formula, space group, functional, result
Mg2Ir2Ga, No. 127, r²SCAN, reflectivity (450 nm) 48 %; reflectivity (550 nm) 60 %; reflectivity (633 nm) 55 %; reflectivity (650 nm) 53 %
CaCu2Zn2, No. 139, r²SCAN, shortest Cu–Zn distance 2.40 Å; shortest Ca–Cu distance 3.17 Å
NASICON-type Li3Fe2(PO4)3, -, HSE06, theoretical band gap 3.70 eV
AgGaAl4S8, No. 111, r²SCAN, mean atoms-in-molecules (AIM) basin volume for Ag 22.8 Å^3; mean atoms-in-molecules (AIM) basin volume for Ga 12.4 Å^3; mean atoms-in-molecules (AIM) basin volume for Al 5.3 Å^3; mean atoms-in-molecules (AIM) basin volume for S 30.9 Å^3